{"compound": "Sc-Fe-Au compound Sc₄FeAu₃", "space_group": "P4/mmm", "method": "DFT-r2SCAN", "interband ε2 (3 eV)": 8.1, "interband ε2 (5 eV)": 7.5}
{"compound": "AsP₄Sn₅", "space_group": "Immm", "method": "DFT-r2SCAN", "nearest neighbours (Sn–P) [Å]": 2.76, "nearest neighbours (Sn–As) [Å]": 2.79}
{"compound": "MnSO4", "space_group": "F-43m", "method": "r²SCAN+U", "mean Bader basin volume (Mn) [Å³]": 12.9, "mean Bader basin volume (S) [Å³]": 3.4, "mean Bader basin volume (O) [Å³]": 18.2}
{"compound": "ferberite (FeO₄W)", "space_group": "P2/c", "method": "r²SCAN+U", "electron density of states mass [m_e]": 4.6, "effective density of conduction states at 300 K [per cm³]": 2.5e+20, "distance to the next conduction band of its spin [eV]": 0.00, "hole mass [m_e]": 12, "hole density of states mass [m_e]": 11, "effective density of valence states at 300 K [per cm³]": 9.6e+20}